Calculated properties

[GGA-PBEsol] delta-MoN in P6₃mc, -3% strain applied along the [0001] axis: E_strained − E_unstrained = 17.89 meV per atom, uniaxial stress (+ tensile, − compressive) = -18.34 GPa